DFT results

Formula, Symmetry, Functional, Remark, Result
rhombohedral Sr4TeSe3, R-3m, r2SCAN+D3(BJ), without LO-TO splitting, highest zone-center phonon 190 cm⁻¹
monoclinic SrH2PbO2Br2, Cm, DFT (PBEsol), -, calculated band gap 3.1 eV